Q: What does PW91 give for the (0001) surface of Ag3As (P63/mmc) (9.6 Å film)?
A: The D(E) averaged from about 0.2 eV below to about 0.2 eV above EF is 0.477 states/eV per atom.

Q: What does DFT (PBE) give for the (11-20) surface of hexagonal ordered Hf0.5Zr0.5N (P-6m2) (slab thickness = 4.7 Å)?
A: The D(E) averaged from about 0.2 eV below to about 0.2 eV above EF is 0.647 states/eV per atom.

Q: What does DFT (PBEsol) give for the (10-10) surface of rhombohedral Pt3SrBa2Sb3 (R32) (slab thickness = 9.1 Å)?
A: The D(E) averaged from about 0.2 eV below to about 0.2 eV above EF is 0.549 states/eV per atom.

Q: What does vdW-DF-cx give for hcp copper?
A: The D(E) averaged from about 0.2 eV below to about 0.2 eV above EF is 0.333 states/eV per atom and the mean Fermi velocity ⟨vF⟩ is 9.632 10⁵ m/s.